[PBEsol] As₄NbTe₄V₃ [C2]: cell volume per atom = 19.2 Å³/atom